Calculated properties

Ti4Ni3 (space group R-3) was studied in r²SCAN, where its ΔEf equals -0.27 eV per atom.

Within r2SCAN+rVV10, CaGeSe2 (space group Pm) is found to have a net spin moment of 0.00 μB/atom.

Cu2GaAlO4 (space group P-3m1) (temperature: 300, bands: hse06, carriers: holes, doping: 19) was studied in phonons at Γ and the response to a field (r2SCAN), where its ε_static as supplied to AMSET equals 9.4 and its effective polar-mode energy Epo equals 78 meV.

Ag2ZnSiTe4 (space group I-4) was studied in Boltzmann equation in r2SCAN+rVV10, where its ratio of coherence conductivity κc to total lattice thermal conductivity κL at 300 K (BTE with the r2SCAN functional) equals 8.00 %, its κph anisotropy ratio (max/min, 300 K, r2SCAN-BTE) equals 1.14, its lowest principal lattice thermal conductivity at 300 K from the phonon Boltzmann equation with r2SCAN force constants equals 1.00 W/(m K), its mean fractional phonon linewidth at T = 300 K from r²SCAN Boltzmann transport calculations equals 3.80 % and its directionally averaged lattice thermal conductivity κL at 300 K from the r2SCAN phonon BTE equals 1.10 W/(m K).

Sr2GaTaO6 (space group I4/m) was studied in HSE, where its calculated band gap equals 5.74 eV.

Within r²SCAN, Y2NiGaSn5 (space group Amm2) is found to have an incompressibility of 72 GPa.

HfTi2C2 (space group R-3m) was studied in r²SCAN, where its ΔEf equals -0.84 eV per atom.

Within r²SCAN, the (01-15) surface of ScZr3N4 (space group R-3m) is found to have an E_surf of 2.01 J/m^2.

Ruddlesden-Popper dicalcium manganate (space group I41/acd) was studied in Meep, on r2SCAN with the gap of HSE06, where its wire grid polarizer contrast ratio at 248 nm equals 30.0 dB and its wire grid polarizer transmission (248 nm) equals 46 %.

The (10-10) surface of Pb3Zn3V2TeO14 (space group P321) was studied in r²SCAN, where its E_vac − E_VBM equals 7.00 eV.

Bi2Sn2Se5 (space group P-3m1) was studied in HSE, where its calculated band gap equals 0.59 eV.

Within derived from AMSET without the carriers' screening of phonons (r2SCAN's bands fitted to HSE06's, with spin-orbit coupling), and from the phonons' Boltzmann equation (r2SCAN), MgBeSn2P4 (space group I-4) is found to have a maximum p-type thermoelectric figure of merit at 600 K (κL scaled from 300 K) of 0.19.

Within r2SCAN+rVV10, SbTe (space group P-3m1) is found to have a net spin moment of 0.00 μB/atom.

Within Boltzmann equation in the hybrid HSE06+D3, Bi2Sn3Te6 (space group R-3m) (remark: k-mesh untested) is found to have a HSE06 lattice thermal conductivity κ_lat at 300 K, averaged over x, y and z of 1.8 W/(m K).

calcium yttrium oxoborate (Ca4YO(BO3)3) (space group Cm) was studied in HSE, where its calculated minimum direct band gap equals 6.33 eV.

Within r²SCAN, Sc2Mn3Al (space group C2) is found to have a net spin moment of 0.00 μB/atom.

Within r2SCAN, of the electrons alone, at long wavelengths, Cd(C5H3O2N2)(N3) (space group P21/c) is found to have a birefringence of 0.244 and a refr. index of 1.707.

NaSnF5 (space group C2/c) was studied in r2SCAN with the gap of HSE06, with independent particles, where its optical constant k of the film at 193 nm equals 0.00 and its n (film, λ = 193 nm) equals 1.47.

Within r2SCAN+rVV10, Ti2TaCo (space group Fm-3m) is found to have a ΔEf of 0.06 eV per atom.

La3YO6 (space group R-3) was studied in PBE0, where its ΔEf equals -3.61 eV per atom.

Within r2SCAN+rVV10, CuAlTeS (space group Cc) is found to have a density of 4.68 g/cm^3, a ΔE vs. competing phases of 43 meV/atom and a cohesion energy of 4.01 eV per atom.

Within Eliashberg theory (on r2SCAN's linear response, with PBEsol's spin-orbit correction), Heusler YAu2In is found to have a ξ_clean (r²SCAN, incl. spin-orbit coupling correction, if any) of 259 nm, an electron–phonon coupling constant times mean square phonon energy (r2SCAN, including any spin–orbit correction) of 54 meV² and an α²F-weighted log-average phonon energy from r2SCAN, including any correction for SOC of 5.0 meV.

Within r2SCAN+rVV10, the (100) surface of SrO3 (space group Aea2) is found to have an E_vac − E_VBM of 4.32 eV.

Ba3AsP2 (space group P-62m) was studied in strained cells' stresses (r2SCAN+rVV10), where its P-wave modulus M as provided to AMSET equals 64 GPa.